Calculated properties

formula & symmetry & functional & result \\
\hline
KUTiO5 & C2/c & r2SCAN+U & nearest-neighbour Ti–O distance 1.82 Å; nearest-neighbour U–O distance 2.10 Å; nearest-neighbour K–O distance 2.61 Å \\
Ba2SnSb2 & Cmc21 & r2SCAN+rVV10 & band center ε_5s − E_VBM of occupied Sb states -8.89 eV; antimony 5p occupation number per atom 4.3; band center ε_5p − E_VBM of occupied Sb states -1.95 eV \\
VOF3 & P41 & r2SCAN & nearest-neighbour V–O distance 1.54 Å; nearest-neighbour V–F distance 1.73 Å \\
Ag3Mg(AsO4)2 & P1 & r2SCAN & effective valence band density of states (300 K) 8.1e+20 per cm³; energy separation to the next valence band of the same spin 0.08 eV; depth of the opposite-spin valence-band top below the VBM 0.03 eV \\
RbBa2PtO4 & I4/mmm & r2SCAN & magnetic moment per atom 0.00 μB/atom \\
La2SnAs & Cmcm & r2SCAN+rVV10 & average QTAIM charge of La 1.49 e; average QTAIM charge of Sn -1.21 e; average QTAIM charge of As -1.77 e \\
MgMnPd2 & I4/mmm & r2SCAN & calculated energy gap 0.00 eV \\
Ag6CrF12 & R-3 & r2SCAN & elastic constant C11 83.7 GPa; elastic constant C12 57.7 GPa; elastic constant C13 58.8 GPa; elastic constant C33 86.7 GPa; elastic constant C44 10.9 GPa; elastic constant C14 0.1 GPa \\